Simulation summary

Cd2Sr6As2S5 (R-3m, no. 166) / r²SCAN / modulus of rigidity: 34 GPa / elastic modulus: 83 GPa
GeNCl (R3m, no. 160) / r²SCAN+rVV10 / modulus of rigidity: 33 GPa / elastic modulus: 84 GPa
Ta10Te5Se13 (Cm, no. 8) / r²SCAN+rVV10 / modulus of rigidity: 45 GPa / elastic modulus: 110 GPa
Sc2TeSe2 (R-3m, no. 166) / r²SCAN+rVV10 / modulus of rigidity: 20 GPa / elastic modulus: 49 GPa
GdBi18Sb5Se36 (Pm) / r²SCAN+rVV10 / modulus of rigidity: 11 GPa / elastic modulus: 30 GPa
anti-CdCl2-type Cs2O (R-3m, no. 166) / r²SCAN+rVV10 / modulus of rigidity: 6 GPa / elastic modulus: 17 GPa
PrNaTe2 (I41/amd, no. 141) / r²SCAN+rVV10 / modulus of rigidity: 22 GPa / elastic modulus: 55 GPa
CaBaO2 (Pnma, no. 62) / r²SCAN+rVV10 / modulus of rigidity: 41 GPa / elastic modulus: 106 GPa